Compound; System; Method; Remark; ¹⁷O quadrupolar coupling constant C_Q [MHz]
amorphous InGaZnO4 (cooled at 3 K/ps); O atom (bonded to 1 In, 1 Ga and 1 Zn at 1.82 to 2.16 Å), defect-free, quenched sample 3; HSE06 on r²SCAN geometries; "such values missed their lab check; a learned potential made the glass"; -5.21